First-principles data

r2SCAN run on tetragonal NiLa4 in I4/m, no. 87 finished: optical reflectivity R at 450 nm = 62 %, optical reflectivity R at 550 nm = 64 %, optical reflectivity R at 633 nm = 63 %, optical reflectivity R at 650 nm = 64 %
r2SCAN run on orthorhombic Au2AgY in Pmmn, no. 59 finished: optical reflectivity R at 450 nm = 54 %, optical reflectivity R at 550 nm = 64 %, optical reflectivity R at 633 nm = 69 %, optical reflectivity R at 650 nm = 70 %
r2SCAN run on Mg2Pt4In3 in Cmce finished: optical reflectivity R at 450 nm = 52 %, optical reflectivity R at 550 nm = 61 %, optical reflectivity R at 633 nm = 65 %, optical reflectivity R at 650 nm = 67 %
r2SCAN run on orthorhombic Au3CaSr in Cmcm, no. 63 finished: optical reflectivity R at 450 nm = 40 %, optical reflectivity R at 550 nm = 49 %, optical reflectivity R at 633 nm = 49 %, optical reflectivity R at 650 nm = 50 %